At the r2SCAN level, cubic Ti6Co7Al16 (space group #225) shows a magnetization M of 0.13 Bohr magnetons per atom. According to r2SCAN, monoclinic MgSbF5 (space group #15) has a magnetization M of 0.00 Bohr magnetons per atom. At the r2SCAN+rVV10 level, BaSbO2Br (space group Cmcm) shows a magnetization M of 0.00 Bohr magnetons per atom. At the r2SCAN level, chalcopyrite BeSiAs2 shows a magnetization M of 0.00 Bohr magnetons per atom. According to HSE06, Cu2SBr (space group I-42d) has a magnetization M of 0.25 Bohr magnetons per atom. At the HSE06 level, rhombohedral Li2ZrTeO6 (space group #146) shows a magnetization M of 0.00 Bohr magnetons per atom. According to HSE06, tetragonal Rb4ZrTe4 (space group #137) has a magnetization M of 0.00 Bohr magnetons per atom. At the r2SCAN+rVV10 level, CuGeSiP3 (space group Cc) shows a magnetization M of 0.00 Bohr magnetons per atom. At the r2SCAN+U level, orthorhombic Mg3V2O8 (magnesium orthovanadate) (space group #64) shows a magnetization M of 0.00 Bohr magnetons per atom. At the r2SCAN+rVV10 level, tetragonal CuIn2PSe2 (space group #119) shows a magnetization M of 0.00 Bohr magnetons per atom. According to PBEsol, orthorhombic LiPtGe (space group #62) has a magnetization M of 0.00 Bohr magnetons per atom. According to vdW-DF-cx, rhombohedral Si2Te (space group #166) has a magnetization M of 0.00 Bohr magnetons per atom. At the r2SCAN+rVV10 level, monoclinic CsPO3 (cesium metaphosphate) (space group #14) shows a magnetization M of 0.00 Bohr magnetons per atom. At the HSE06 level, monoclinic LiDyW2O8 (lithium dysprosium double tungstate) (space group #13) (remark: 4f moments left out) shows a magnetization M of 0.00 Bohr magnetons per atom. According to r2SCAN, CsPt2P2 (space group C2/m) has a magnetization M of 0.00 Bohr magnetons per atom. According to r2SCAN, tetragonal MgRhIn4 (space group #140) has a magnetization M of 0.00 Bohr magnetons per atom.